{"formula": "β-quartz GeO2", "sg": "P6222", "xc": "r2SCAN", "remark": "doubtful", "energy relative to the Fd3̄m phase [meV atom⁻¹]": -59.75}